DFT results

α-cristobalite SiO2(101) surface with 4.9 single silanol groups per nm², band of the torsion of OH bonded to Si (mixed with the bend of OH bonded to Al; the lower in wavenumber of 2 such; one mode per cell) at the reacting site after the step Al-O-H* + Hf(NMe2)4 → Al-O-Hf(NMe2)3* + HNMe2 (earlier: AlMe3 monomer binds at O-H and loses Me as CH4, then H2O replaces the grafted group's Me with OH, releasing CH4 (twice)), 1.6 nm² per periodic cell | r²SCAN+rVV10 (remark: the product may have lower forms) | relative weight of the specified vibration in the band: 58 %